Relaxed structures from a DFT study of these cases:
- P on Si's site with added H near the interface of HfSiO4 on Si(001)
- P on Si's site near the interface of HfSiO4 on Si(001)

They can include metastable forms and reference structures, such as a clean host or a free molecule. Learned potentials proposed many of the starting structures, and made any amorphous part.

A periodic cell (H5Hf19O88PSi122, charge +1, net moment 1 μB), relaxed in r2SCAN:
235
Lattice="10.8885 0 0 0 10.8885 0 -1.2979 0.0441 32.6726" pbc="T T T"
O 9.218 1.432 0.135
O 1.178 3.945 0.063
O 3.56 6.815 0.063
Si 0.23 5.234 0.468
Si 4.801 5.783 0.458
Si 5.619 10.257 0.489
Si 8.08 2.505 0.631
Si 7.41 8.65 0.642
Si 10.327 0.357 0.69
Si 2.538 7.932 0.748
Si 2.25 2.891 0.751
Si 9.3 4.188 1.734
Si 6.463 1.251 1.783
Si 6.423 6.88 1.815
Si 3.817 4.152 1.909
Si 3.825 9.534 1.876
Si 9.173 9.573 1.884
Si 1.014 1.419 2.05
Si 1.082 6.731 2.073
Si 7.859 5.487 3.098
Si 5.161 2.689 3.16
Si 10.531 8.175 3.229
Si 2.436 10.888 3.239
Si 7.837 0.026 3.287
Si 10.549 2.848 3.295
Si 5.099 8.152 3.306
Si 2.479 5.427 3.395
Si 6.532 4.086 4.507
Si 3.776 1.386 4.584
Si 9.197 1.425 4.611
Si 9.162 6.818 4.572
Si 1.05 9.525 4.576
Si 6.479 9.538 4.634
Si 1.05 4.101 4.692
Si 3.791 6.823 4.712
Si 10.581 0.028 5.926
Si 5.115 0.026 5.968
Si 2.411 2.707 5.99
Si 7.842 2.764 5.96
Si 5.184 5.421 5.954
Si 10.543 5.487 5.966
Si 2.386 8.194 5.993
Si 7.836 8.165 5.976
Si 1.04 1.351 7.341
Si 6.483 1.393 7.314
Si 3.789 4.085 7.314
Si 9.203 4.109 7.335
Si 1.016 6.835 7.329
Si 9.222 9.547 7.294
Si 3.754 9.556 7.342
Si 6.496 6.794 7.351
Si 2.405 5.462 8.64
Si 7.847 10.898 8.645
Si -0.326 2.731 8.681
Si 5.135 2.739 8.691
Si 7.852 5.448 8.72
Si -0.33 8.192 8.686
Si 5.112 8.17 8.687
Si 2.395 10.894 8.716
Si 3.78 1.377 10.042
Si 9.177 1.364 10.027
Si 1.06 4.109 10.008
Si 3.735 6.809 10.043
Si 6.499 9.535 10.027
Si 6.478 4.093 10.081
Si 9.203 6.834 10.055
Si 1.037 9.517 10.067
Si 7.815 2.692 11.422
Si 2.441 2.776 11.36
Si -0.302 5.467 11.365
Si 5.097 5.47 11.416
Si 2.385 8.143 11.438
Si 7.831 8.178 11.418
Si -0.359 10.879 11.367
Si 5.149 10.899 11.385
Si 1.056 1.378 12.598
Si 9.213 4.099 12.672
Si 3.776 9.555 12.733
Si 6.443 1.34 12.832
Si 3.777 4.105 12.803
Si 1.015 6.785 12.81
Si 6.477 6.801 12.788
Si 9.179 9.536 12.778
Si -0.273 2.722 13.906
Si 2.394 0.064 13.959
Si 7.827 5.379 14.053
Si -0.382 8.153 14.136
P 5.138 8.244 14.099
Si 5.096 2.729 14.203
Si 2.427 5.465 14.164
Si 7.788 10.828 14.174
Si 9.247 1.411 15.267
Si 1.062 9.612 15.299
Si 1.031 3.998 15.389
Si 9.066 6.796 15.446
Si 3.619 1.377 15.474
Si 6.556 4.023 15.54
Si 3.823 6.922 15.467
Si 6.457 9.455 15.668
Si -0.569 5.187 16.536
Si -0.186 0.191 16.572
Si 5.598 5.868 16.601
Si 2.614 8.592 16.676
Si 8.266 2.886 16.764
Si 4.788 10.761 16.794
Si 1.981 2.413 16.856
Si 7.303 7.51 16.877
O 9.27 4.116 17.195
O 0.841 1.275 17.329
O 3.717 9.633 17.452
H 9.96 10.322 17.612
O 0.243 5.891 17.741
H 5.101 5.486 17.954
O 1.819 8.042 17.97
O 5.284 0.757 18.113
O 8.149 1.998 18.109
H 4.34 7.43 18.346
O 2.402 2.889 18.359
O 7.616 7.565 18.508
Hf 0.597 7.084 19.169
O 4.228 7.601 19.294
Si 4.783 0.998 19.619
O -0.207 0.468 19.84
O 3.175 0.579 19.776
O 10.037 8.556 19.761
Hf 8.896 1.722 19.919
Hf 1.537 2.107 19.994
O 9.794 5.878 20.037
O -0.099 3.273 20.163
O 2.047 6.194 20.159
O 7.587 0.378 20.309
O 5.102 2.448 20.253
Hf 8.307 7.321 20.35
O 1.447 9.274 20.272
Hf 3.383 9.419 20.316
O 4.474 5.107 20.364
Si 3.607 6.447 20.368
O 8.335 3.602 20.47
Si -0.087 9.842 20.471
O 5.275 10.547 20.515
Si 9.709 4.384 20.744
O 2.732 3.25 21.061
Si 4.284 3.63 21.064
O 7.654 9.009 21.311
O 3.747 7.572 21.543
Si 6.718 10.409 21.473
O 7.113 6.244 21.646
O 1.403 1.078 21.982
O -0.455 9.892 22.041
O 9.389 1.65 22.105
O 9.936 4.744 22.323
O 3.231 9.971 22.259
O 9.339 7.403 22.356
O 4.934 3.938 22.552
O 6.951 0.647 22.653
O 5.811 9.333 22.666
Si 2.676 0.513 22.858
O 3.853 1.553 22.973
Si 8.09 1.7 23.126
Si 9.697 6.076 23.228
Hf 7.397 8.004 23.192
Hf -0.158 0.398 23.325
Hf 6.637 5.027 23.32
O 7.429 3.151 23.388
Hf 4.224 8.327 23.417
O 5.658 6.95 23.773
O 2.223 7.926 23.973
O 8.274 5.988 24.073
O 1.861 0.155 24.219
O 0.103 6.215 24.155
Hf 4.644 2.768 24.33
O 8.943 1.005 24.359
O 7.875 9.138 24.661
Si 1.413 6.822 24.864
O 5.693 1.282 25.025
O -0.208 10.004 24.954
O 5.696 4.458 25.178
O 2.475 5.637 25.197
O 4.007 9.338 25.199
O 3.047 3.117 25.418
Hf 1.773 9.482 25.77
Hf 8.895 10.33 25.815
O 1.032 7.7 26.163
Si 2.542 4.409 26.258
Si 5.94 1.12 26.597
Si 4.549 9.327 26.744
O 7.478 0.713 26.921
O -1.028 1.184 26.954
O 1.079 4.319 26.967
O 5.659 8.193 27.069
O 5.101 10.77 27.157
O 5.622 2.546 27.25
Hf 5.736 4.479 27.272
O 1.204 10.63 27.251
O 9.006 9.18 27.411
O 3.606 4.672 27.475
O 3.162 9.135 27.527
Si 0.225 0.801 27.846
O 7.65 4.742 27.77
O 1.158 2.038 28.404
Si 5.818 7.691 28.639
Hf 8.428 1.12 28.695
O 5.205 6.187 28.674
Hf 0.613 4.118 28.817
O 9.585 3.216 28.911
Si 8.5 8.908 28.918
Si 8.667 4.612 29.026
O 7.404 7.702 29
O 3.564 0.877 29.083
O -0.905 5.622 29.09
O -0.573 0.329 29.205
O 5.273 3.847 29.521
O 7.861 10.285 29.464
Si 2.332 1.722 29.596
O 4.928 8.626 29.584
Hf 3.685 5.08 29.733
O 1.635 5.74 29.664
Hf 3.36 9.821 29.724
O 7.159 2.093 29.758
O -1.061 8.527 29.832
O 2.425 3.335 29.912
O 1.638 8.797 29.96
Si 6.548 3.41 30.435
O 7.736 4.552 30.36
Hf 0.195 7.039 30.447
O 1.598 0.683 30.613
Hf 0.205 10.121 30.77
O 3.982 5.401 31.614
O 3.85 10.282 31.601
O -0.955 6.119 31.739
H 6.518 8.293 31.939
O 6.086 3.182 31.954
O -1.057 10.817 32.042
O 0.392 8.452 32.085
H 1.655 2.232 32.331

A periodic cell (H5Hf19O88PSi122, charge +2), relaxed in HSE06:
235
Lattice="10.8885 0 0 0 10.8885 0 -1.2979 0.0441 32.6726" pbc="T T T"
O 1.163 3.941 0.091
O 3.562 6.814 0.092
O 9.216 1.427 0.156
Si 0.224 5.233 0.481
Si 4.798 5.779 0.471
Si 5.615 10.256 0.512
Si 8.079 2.502 0.637
Si 10.321 0.353 0.708
Si 7.401 8.653 0.662
Si 2.239 2.889 0.764
Si 2.536 7.927 0.76
Si 9.296 4.186 1.738
Si 6.463 1.25 1.79
Si 6.418 6.878 1.824
Si 3.81 4.149 1.915
Si 3.823 9.527 1.89
Si 9.164 9.572 1.898
Si 1.008 1.416 2.063
Si 1.078 6.729 2.082
Si 7.855 5.485 3.096
Si 5.156 2.685 3.158
Si 10.525 8.171 3.23
Si 2.432 10.884 3.24
Si 7.831 0.025 3.291
Si 10.542 2.848 3.297
Si 5.096 8.147 3.31
Si 2.475 5.423 3.396
Si 6.528 4.082 4.496
Si 3.773 1.382 4.577
Si 9.193 1.423 4.606
Si 9.157 6.813 4.565
Si 1.045 9.521 4.568
Si 6.474 9.534 4.63
Si 1.046 4.098 4.688
Si 3.786 6.818 4.708
Si 10.579 0.024 5.909
Si 7.837 2.763 5.946
Si 5.181 5.414 5.939
Si 5.11 0.022 5.955
Si 2.407 2.7 5.976
Si 10.537 5.483 5.952
Si 2.38 8.189 5.978
Si 7.833 8.161 5.963
Si 1.036 1.344 7.32
Si 6.479 1.391 7.293
Si 3.785 4.078 7.291
Si 9.199 4.104 7.315
Si 1.009 6.83 7.308
Si 6.492 6.788 7.329
Si 9.223 9.544 7.272
Si 3.748 9.551 7.319
Si 2.397 5.452 8.609
Si 7.848 10.898 8.613
Si -0.331 2.724 8.653
Si 5.13 2.735 8.665
Si 7.848 5.442 8.694
Si -0.332 8.189 8.661
Si 5.107 8.165 8.654
Si 2.39 10.887 8.689
Si 3.772 1.372 10.007
Si 9.176 1.36 9.999
Si 1.055 4.098 9.975
Si 3.728 6.801 9.999
Si 9.202 6.825 10.02
Si 1.033 9.514 10.04
Si 6.497 9.534 9.979
Si 6.476 4.086 10.051
Si 2.436 2.766 11.328
Si -0.306 5.456 11.328
Si -0.361 10.875 11.339
Si 5.158 10.9 11.339
Si 7.811 2.687 11.393
Si 5.077 5.459 11.373
Si 2.381 8.125 11.401
Si 7.83 8.184 11.369
Si 1.057 1.368 12.574
Si 9.2 4.102 12.641
Si 6.453 6.815 12.719
Si 3.799 9.533 12.668
Si 9.175 9.529 12.737
Si 6.436 1.34 12.797
Si 3.772 4.091 12.765
Si 1.01 6.768 12.77
Si 2.413 0.043 13.939
Si -0.284 2.718 13.902
Si 7.8 5.388 14.038
Si 2.42 5.443 14.128
Si -0.391 8.135 14.084
P 5.139 8.229 14.075
Si 7.779 10.819 14.13
Si 5.092 2.729 14.175
Si 9.225 1.391 15.241
Si 1.059 9.571 15.243
Si 1.028 3.997 15.381
Si 9.067 6.795 15.417
Si 3.824 6.889 15.424
Si 3.631 1.378 15.452
Si 6.539 4.021 15.531
Si 6.459 9.458 15.634
Si -0.196 0.149 16.515
Si -0.573 5.194 16.527
Si 5.597 5.875 16.605
Si 2.606 8.558 16.641
Si 1.968 2.386 16.843
Si 8.263 2.872 16.761
Si 4.79 10.761 16.78
Si 7.32 7.517 16.881
O 9.254 4.119 17.143
O 0.837 1.233 17.218
O 3.724 9.605 17.34
H 9.974 10.286 17.575
O 0.209 5.911 17.732
O 1.827 8.012 17.932
H 5.095 5.536 17.966
O 5.26 0.725 18.12
O 8.176 1.998 18.108
O 2.353 2.829 18.356
H 4.321 7.502 18.407
O 7.635 7.566 18.495
Hf 0.608 7.093 19.168
O 4.227 7.648 19.354
Si 4.784 1 19.633
O -0.188 0.472 19.838
O 3.185 0.577 19.81
O 10.062 8.563 19.757
Hf 8.909 1.723 19.94
O 9.815 5.885 20.043
Hf 1.556 2.12 20.06
O 5.101 2.463 20.234
O -0.082 3.277 20.186
O 2.06 6.212 20.157
O 7.586 0.392 20.32
O 1.471 9.271 20.26
O 4.485 5.133 20.38
Si 3.609 6.467 20.408
Hf 8.322 7.324 20.365
Hf 3.401 9.439 20.432
O 8.359 3.61 20.464
Si -0.06 9.847 20.471
O 5.283 10.565 20.54
Si 9.726 4.392 20.753
O 2.76 3.279 21.075
Si 4.313 3.648 21.074
O 7.668 9.017 21.312
Si 6.733 10.413 21.487
O 3.735 7.572 21.599
O 7.137 6.26 21.653
O 1.419 1.088 22.013
O -0.419 9.899 22.036
O 9.391 1.642 22.11
O 9.949 4.753 22.327
O 9.357 7.409 22.346
O 3.234 9.988 22.339
O 4.97 3.941 22.555
O 6.971 0.637 22.672
O 5.817 9.322 22.661
Si 2.679 0.541 22.916
O 3.852 1.58 22.998
Si 8.103 1.697 23.142
Si 9.718 6.089 23.225
Hf 7.419 8.01 23.199
Hf -0.154 0.391 23.348
Hf 6.664 5.027 23.347
O 7.45 3.148 23.398
Hf 4.251 8.322 23.476
O 5.693 6.954 23.794
O 2.251 7.931 24.014
O 8.301 6.005 24.071
O 0.128 6.232 24.14
O 1.85 0.188 24.262
O 8.963 1.008 24.369
Hf 4.657 2.787 24.356
O 7.891 9.145 24.662
Si 1.422 6.827 24.884
O 5.687 1.288 25.039
O -0.209 10.005 24.962
O 5.717 4.467 25.18
O 2.475 5.642 25.22
O 4.016 9.352 25.229
O 3.06 3.134 25.433
Hf 1.77 9.484 25.801
Hf 8.896 10.328 25.838
O 1.022 7.703 26.173
Si 2.545 4.414 26.278
Si 5.941 1.128 26.608
Si 4.545 9.347 26.777
O 7.474 0.71 26.929
O -1.04 1.177 26.978
O 1.088 4.314 26.983
O 5.646 8.208 27.097
O 5.635 2.561 27.245
O 5.095 10.79 27.179
Hf 5.741 4.491 27.299
O 1.176 10.622 27.273
O 8.995 9.179 27.429
O 3.611 4.679 27.49
O 3.15 9.158 27.542
O 7.651 4.754 27.788
Si 0.213 0.8 27.872
O 1.149 2.035 28.42
Hf 8.42 1.123 28.71
O 5.194 6.196 28.69
Si 5.804 7.701 28.663
Hf 0.608 4.116 28.828
O 9.579 3.22 28.918
Si 8.49 8.912 28.936
Si 8.666 4.611 29.041
O 7.387 7.716 29.022
O 3.554 0.878 29.108
O -0.906 5.616 29.109
O -0.585 0.341 29.231
O 5.28 3.862 29.528
O 7.859 10.29 29.478
Si 2.321 1.719 29.611
O 4.907 8.63 29.602
O 1.627 5.735 29.68
O 7.153 2.101 29.765
Hf 3.675 5.078 29.75
O -1.071 8.527 29.847
Hf 3.347 9.83 29.76
O 2.416 3.332 29.918
O 1.624 8.803 29.979
Si 6.549 3.415 30.444
O 7.738 4.551 30.373
Hf 0.184 7.036 30.458
O 1.592 0.676 30.623
Hf 0.191 10.117 30.786
O 3.971 5.394 31.631
O 3.843 10.287 31.631
O -0.955 6.117 31.758
O 6.089 3.181 31.961
H 6.51 8.298 31.961
O 0.394 8.444 32.097
O -1.058 10.804 32.074
H 1.634 2.232 32.338

A periodic cell (H5Hf19O88PSi122, charge +1, net moment 1 μB), relaxed in HSE06:
235
Lattice="10.8885 0 0 0 10.8885 0 -1.2979 0.0441 32.6726" pbc="T T T"
O 1.209 3.926 0.094
O 3.611 6.809 0.108
O 9.257 1.416 0.163
Si 4.838 5.761 0.446
Si 0.26 5.215 0.469
Si 5.637 10.235 0.461
Si 8.117 2.49 0.636
Si 7.441 8.643 0.636
Si 10.358 0.335 0.706
Si 2.561 7.916 0.733
Si 2.288 2.874 0.757
Si 9.343 4.167 1.739
Si 6.497 1.224 1.77
Si 6.47 6.856 1.795
Si 3.858 4.136 1.907
Si 3.858 9.512 1.867
Si 9.198 9.557 1.893
Si 1.055 1.4 2.054
Si 1.117 6.715 2.069
Si 5.205 2.67 3.148
Si 7.904 5.474 3.088
Si 10.57 8.16 3.224
Si 2.482 10.871 3.232
Si 7.867 0.012 3.282
Si 10.593 2.833 3.291
Si 5.145 8.128 3.278
Si 2.522 5.413 3.385
Si 6.581 4.067 4.49
Si 3.823 1.369 4.572
Si 9.242 1.407 4.597
Si 9.208 6.799 4.562
Si 1.096 9.509 4.564
Si 6.519 9.508 4.614
Si 1.099 4.084 4.68
Si 3.845 6.806 4.691
Si 10.631 0.015 5.909
Si 7.894 2.749 5.942
Si 5.236 5.403 5.933
Si 10.595 5.471 5.948
Si 5.16 10.885 5.941
Si 2.46 2.691 5.975
Si 7.885 8.15 5.958
Si 2.448 8.18 5.967
Si 1.091 1.337 7.326
Si 6.539 1.355 7.272
Si 3.845 4.066 7.291
Si 9.26 4.092 7.314
Si 1.087 6.814 7.293
Si 6.548 6.778 7.329
Si 3.803 9.543 7.329
Si 9.277 9.53 7.271
Si 5.188 2.689 8.636
Si 2.464 5.446 8.618
Si -0.241 8.186 8.637
Si 7.901 10.881 8.621
Si -0.269 2.719 8.666
Si 7.911 5.434 8.69
Si 5.169 8.157 8.663
Si 2.447 10.885 8.704
Si 9.233 1.345 10.002
Si 3.837 1.365 10.027
Si 6.538 4.03 10.004
Si 1.129 4.089 9.993
Si 3.792 6.8 10.015
Si 9.307 6.82 9.984
Si 6.556 9.519 10.004
Si 1.092 9.51 10.056
Si 5.138 5.382 11.314
Si -0.23 5.46 11.335
Si 7.961 8.178 11.337
Si 7.872 2.677 11.393
Si 2.508 2.764 11.365
Si 2.443 8.129 11.429
Si -0.307 10.876 11.359
Si 5.218 10.895 11.377
Si 6.725 6.577 12.501
Si 1.099 1.38 12.604
Si 9.297 4.07 12.63
Si 3.773 9.614 12.717
Si 6.489 1.359 12.819
Si 3.841 4.11 12.806
Si 1.06 6.79 12.795
Si 9.237 9.54 12.778
H 5.848 7.553 13.52
Si -0.208 2.74 13.919
Si 2.408 0.08 14.011
Si 7.925 5.327 14.026
Si -0.319 8.163 14.136
Si 5.154 2.741 14.22
Si 2.474 5.487 14.161
Si 7.829 10.856 14.163
P 4.888 8.542 14.397
Si 9.286 1.448 15.266
Si 1.056 4.063 15.409
Si 9.078 6.831 15.4
Si 1.128 9.569 15.37
Si 3.651 1.415 15.497
Si 6.603 4.07 15.548
Si 3.791 6.913 15.583
Si 6.49 9.568 15.731
Si -0.163 0.191 16.563
Si -0.505 5.327 16.57
Si 5.622 5.899 16.642
Si 8.354 2.97 16.788
Si 2.689 8.591 16.848
Si 1.981 2.456 16.88
Si 7.315 7.549 16.863
Si 4.848 10.847 16.856
O 9.364 4.205 17.201
O 0.879 1.269 17.272
O 3.815 9.684 17.522
H 9.972 10.337 17.6
O 0.295 6.211 17.66
H 5.189 5.561 18.021
O 5.312 0.865 18.134
O 8.211 2.055 18.091
O 2.011 8.274 18.286
O 2.314 2.964 18.37
O 7.617 7.557 18.463
Hf 0.555 7.188 19.316
Si 4.754 1.034 19.64
O 3.125 0.674 19.65
O -0.335 0.465 19.838
O 9.89 8.587 19.769
Hf 8.817 1.737 19.972
Hf 1.506 2.143 20.044
O 9.786 5.906 19.998
O 4.125 7.767 20.038
Hf 3.164 9.457 19.963
O 5.064 2.483 20.248
O -0.136 3.286 20.161
O 4.333 5.083 20.249
O 7.475 0.416 20.308
O 1.941 6.276 20.291
O 8.306 3.658 20.434
Hf 8.213 7.313 20.364
O 1.239 9.219 20.378
Si -0.256 9.861 20.52
O 5.174 10.57 20.492
Si 9.687 4.413 20.721
Si 3.506 6.41 20.711
Si 4.238 3.668 21.027
O 2.694 3.232 21.112
O 7.568 9.008 21.263
Si 6.601 10.385 21.454
O 7.04 6.252 21.654
O 1.373 0.98 21.908
O 9.309 1.68 22.109
O 3.152 9.797 22.08
O -0.655 9.936 22.075
O 9.93 4.76 22.29
O 3.608 6.641 22.283
O 9.278 7.385 22.324
O 4.896 3.919 22.515
O 5.722 9.266 22.614
Si 2.649 0.332 22.747
O 6.905 0.585 22.664
O 3.811 1.391 22.937
Si 8.007 1.686 23.134
Si 9.649 6.069 23.21
Hf 7.338 8.026 23.198
Hf -0.203 0.411 23.336
Hf 6.552 5.057 23.346
O 7.327 3.127 23.375
Hf 4.129 8.212 23.358
O 5.729 6.982 23.898
O 8.243 5.945 24.049
O 2.086 8.005 24.046
O 1.827 0.038 24.12
Hf 4.565 2.711 24.221
O 0.039 6.217 24.157
O 8.897 1.015 24.358
O 7.843 9.154 24.661
Si 1.328 6.833 24.889
O 5.658 1.325 25.03
O -0.252 10.043 24.963
O 5.624 4.404 25.171
O 2.414 5.673 25.227
O 3.958 9.234 25.189
O 3.005 3.137 25.343
Hf 1.729 9.444 25.744
Hf 8.846 10.332 25.816
Si 2.514 4.403 26.225
O 0.937 7.693 26.2
Si 5.897 1.113 26.59
Si 4.511 9.29 26.715
O 7.43 0.688 26.928
O 9.814 1.176 26.974
O 1.064 4.275 26.952
O 5.628 8.18 27.083
O 5.048 10.75 27.095
Hf 5.707 4.44 27.23
O 1.177 10.635 27.23
O 5.619 2.514 27.305
O 8.964 9.184 27.421
O 3.582 4.627 27.455
O 3.141 9.124 27.539
Si 0.191 0.779 27.841
O 7.622 4.724 27.75
O 1.118 2.014 28.413
Si 5.781 7.661 28.637
Hf 8.394 1.101 28.693
O 5.176 6.152 28.654
Hf 0.588 4.092 28.794
O 9.558 3.209 28.896
Si 8.46 8.898 28.919
Si 8.639 4.598 28.999
O 7.364 7.694 29.009
O 3.53 0.847 29.082
O -0.93 5.605 29.077
O -0.603 0.309 29.206
O 7.835 10.272 29.484
Si 2.3 1.693 29.588
O 5.252 3.822 29.559
O 4.884 8.569 29.601
Hf 3.67 5.043 29.712
O 1.608 5.711 29.657
Hf 3.334 9.786 29.692
O 7.164 2.082 29.794
O -1.099 8.506 29.834
O 2.397 3.305 29.898
O 1.601 8.776 29.938
O 7.72 4.553 30.341
Si 6.546 3.405 30.442
Hf 0.164 7.01 30.407
O 1.573 0.657 30.612
Hf 0.184 10.092 30.749
O 3.973 5.376 31.602
O 3.847 10.259 31.592
O -0.942 6.087 31.743
H 6.573 8.287 31.943
O 6.125 3.187 31.978
O 0.416 8.41 32.07
O -1.033 10.769 32.077
H 1.684 2.217 32.332

A periodic cell (H5Hf19O88PSi122, charge +1, net moment 1 μB), relaxed in HSE06:
235
Lattice="10.8885 0 0 0 10.8885 0 -1.2979 0.0441 32.6726" pbc="T T T"
O 1.183 3.927 0.094
O 3.586 6.806 0.101
O 9.237 1.415 0.161
Si 4.816 5.762 0.446
Si 0.239 5.219 0.465
Si 5.617 10.238 0.462
Si 8.098 2.49 0.633
Si 7.416 8.644 0.642
Si 10.34 0.334 0.7
Si 2.541 7.916 0.732
Si 2.262 2.876 0.759
Si 9.317 4.173 1.733
Si 6.473 1.229 1.768
Si 6.438 6.862 1.801
Si 3.832 4.14 1.907
Si 3.833 9.516 1.862
Si 9.175 9.561 1.891
Si 1.028 1.402 2.054
Si 1.092 6.72 2.066
Si 5.179 2.673 3.147
Si 7.875 5.476 3.084
Si 10.543 8.162 3.222
Si 2.455 10.871 3.229
Si 7.842 0.016 3.281
Si 10.564 2.837 3.288
Si 5.109 8.134 3.28
Si 2.493 5.417 3.384
Si 6.55 4.073 4.489
Si 3.795 1.371 4.567
Si 9.212 1.415 4.596
Si 9.175 6.804 4.557
Si 1.067 9.512 4.563
Si 6.484 9.516 4.609
Si 1.067 4.089 4.677
Si 3.807 6.812 4.696
Si 10.601 0.02 5.904
Si 7.863 2.758 5.943
Si 5.203 5.409 5.931
Si 10.557 5.474 5.944
Si 7.845 8.153 5.949
Si 5.131 10.894 5.943
Si 2.428 2.691 5.965
Si 2.405 8.182 5.977
Si 1.06 1.342 7.322
Si 6.506 1.371 7.276
Si 3.807 4.069 7.28
Si 9.227 4.101 7.32
Si 1.028 6.821 7.302
Si 6.516 6.781 7.328
Si 3.772 9.547 7.324
Si 9.231 9.541 7.254
Si 5.155 2.711 8.639
Si 2.416 5.439 8.601
Si -0.327 8.189 8.637
Si 7.877 10.897 8.616
Si -0.3 2.723 8.665
Si 7.874 5.439 8.701
Si 5.139 8.164 8.659
Si 2.415 10.887 8.697
Si 3.809 1.374 10.016
Si 9.206 1.357 10.011
Si 6.505 4.042 10.025
Si 1.089 4.093 9.996
Si 3.747 6.792 9.981
Si 9.228 6.838 10.026
Si 1.02 9.519 10.017
Si 6.532 9.538 9.993
Si 5.095 5.404 11.316
Si -0.276 5.471 11.334
Si 2.357 8.117 11.346
Si 5.198 0.02 11.361
Si 7.839 2.674 11.408
Si 2.481 2.76 11.356
Si 7.873 8.205 11.396
Si -0.333 10.883 11.365
Si 1.107 1.362 12.613
Si 9.231 4.113 12.637
Si 6.479 6.743 12.627
Si 3.747 9.537 12.589
Si 3.819 4.098 12.795
Si 1.043 6.781 12.786
Si 9.223 9.55 12.8
Si 6.478 1.339 12.852
P 4.98 8.045 13.827
Si -0.202 2.786 13.9
Si 2.46 0.024 13.994
Si 7.834 5.407 14.028
Si -0.313 8.164 14.133
Si 5.157 2.761 14.221
Si 2.456 5.462 14.154
Si 7.882 10.89 14.219
H 5.847 8.888 14.646
Si 9.335 1.501 15.257
Si 1.074 4.045 15.416
Si 9.084 6.834 15.392
Si 1.145 9.565 15.37
Si 3.706 1.375 15.477
Si 3.845 6.895 15.464
Si 6.602 4.093 15.574
Si 6.949 9.832 16.153
Si -0.137 0.206 16.55
Si -0.494 5.324 16.559
Si 5.65 5.965 16.631
Si 8.371 2.986 16.792
Si 2.772 8.608 16.793
Si 2.031 2.427 16.872
Si 7.388 7.591 16.906
Si 4.968 10.871 16.868
O 9.37 4.226 17.216
O 0.922 1.253 17.278
O 3.913 9.682 17.46
O 0.303 6.234 17.63
H 9.982 10.352 17.577
H 5.134 5.676 17.993
O 5.292 0.947 18.148
O 8.229 2.062 18.089
O 2.13 8.216 18.23
O 2.363 2.948 18.359
O 7.673 7.456 18.504
Hf 0.612 7.2 19.28
O 3.15 0.671 19.674
Si 4.771 1.051 19.663
O -0.311 0.467 19.824
O 9.93 8.576 19.76
Hf 8.844 1.737 19.966
Hf 1.54 2.139 20.037
O 9.861 5.904 20.017
Hf 3.229 9.451 19.963
O 4.184 7.763 20.064
O -0.099 3.278 20.165
O 7.511 0.403 20.302
O 5.096 2.481 20.299
O 4.371 5.08 20.264
O 1.984 6.285 20.271
O 1.284 9.232 20.291
O 8.35 3.663 20.433
Hf 8.272 7.285 20.393
Si -0.216 9.86 20.492
O 5.208 10.564 20.478
Si 9.734 4.41 20.73
Si 3.542 6.408 20.717
O 2.714 3.238 21.112
Si 4.259 3.672 21.05
O 7.605 8.994 21.269
Si 6.637 10.372 21.446
O 7.077 6.236 21.68
O 1.395 0.98 21.902
O 9.332 1.663 22.102
O 3.168 9.79 22.068
O -0.588 9.916 22.053
O 9.956 4.747 22.305
O 3.616 6.633 22.292
O 9.309 7.376 22.354
O 4.904 3.926 22.542
O 5.743 9.253 22.604
Si 2.668 0.328 22.738
O 6.929 0.572 22.658
O 3.83 1.386 22.936
Si 8.03 1.674 23.128
Si 9.675 6.053 23.232
Hf 7.356 8.015 23.203
Hf -0.18 0.397 23.325
O 7.354 3.117 23.369
Hf 6.581 5.042 23.364
Hf 4.151 8.202 23.361
O 5.746 6.975 23.905
O 2.105 7.999 24.049
O 8.269 5.928 24.072
O 1.846 10.918 24.11
Hf 4.566 2.707 24.233
O 0.065 6.196 24.177
O 8.92 1.004 24.351
O 7.855 9.151 24.662
Si 1.352 6.828 24.898
O 5.665 1.319 25.03
O -0.235 10.033 24.956
O 5.638 4.39 25.182
O 2.442 5.673 25.238
O 3.976 9.234 25.187
O 3.005 3.129 25.352
Hf 1.744 9.441 25.741
Hf 8.864 10.328 25.812
Si 2.521 4.399 26.233
O 0.957 7.691 26.205
Si 5.909 1.106 26.589
Si 4.523 9.287 26.715
O 7.444 0.684 26.92
O -1.064 1.177 26.968
O 1.067 4.28 26.953
O 5.635 8.173 27.084
O 5.062 10.744 27.101
Hf 5.712 4.431 27.241
O 1.19 10.639 27.221
O 5.63 2.504 27.309
O 8.973 9.178 27.416
O 3.587 4.616 27.465
O 3.149 9.123 27.535
Si 0.201 0.78 27.836
O 7.626 4.721 27.756
O 1.124 2.016 28.412
Si 5.786 7.658 28.639
Hf 8.401 1.101 28.687
O 5.178 6.15 28.66
Hf 0.592 4.093 28.794
O 9.563 3.207 28.898
Si 8.465 8.896 28.914
Si 8.643 4.595 29.004
O 7.369 7.693 29.009
O 3.528 0.845 29.085
O -0.927 5.603 29.08
O -0.596 0.307 29.198
O 7.841 10.272 29.476
Si 2.3 1.694 29.593
O 5.255 3.82 29.554
O 4.888 8.569 29.601
Hf 3.671 5.042 29.715
O 1.61 5.711 29.658
Hf 3.336 9.783 29.689
O 7.168 2.078 29.79
O -1.096 8.506 29.83
O 2.399 3.306 29.903
O 1.602 8.78 29.939
O 7.723 4.546 30.346
Si 6.547 3.399 30.439
Hf 0.163 7.011 30.408
O 1.568 0.664 30.617
Hf 0.181 10.096 30.749
O 3.963 5.376 31.607
O 3.837 10.258 31.589
O -0.952 6.093 31.74
H 6.545 8.284 31.948
O 6.112 3.181 31.971
O 0.402 8.415 32.067
O -1.046 10.774 32.071
H 1.659 2.217 32.336
